Computed values

According to DFT (PBEsol), PtNiCu₄Ga₄ [No. 99] has a V/N of 13.1 A^3/atom.